Computed values

When a (11-20)-oriented rhombohedral InTeS2 surface (R-3m, rhombohedral) (3.8-Å-thick slab) is calculated with DFT-r2SCAN, the average nearest-neighbor distance is 2.538 Å, the separation of the film's two opposite outermost atomic planes is 2.324 Å and the closest atom–atom distance is 2.477 Å.
When monoclinic TaPt2SeS4Te (Cm, monoclinic) is calculated with DFT (LDA) (remark: doubtful: it includes the strain energy of another functional's geometry), the formation energy is -0.64 eV/atom.
We ran optPBE-vdW on a (110)-oriented tetragonal RuIr2Co surface (P4/mmm, tetragonal) (3.8-Å-thick slab) and found that its density of electronic states g(E) within roughly 0.2 eV on either side of the Fermi level is 1.810 states/eV per atom, its spin polarisation near the Fermi level is -18.19 % and its largest single-site spin moment (m_max) is 1.300 Bohr magnetons.
When Ru2ZnAl3 (P4/mmm) is calculated with DFT-r2SCAN, the average volume per atom is 13.6 Å3/atom.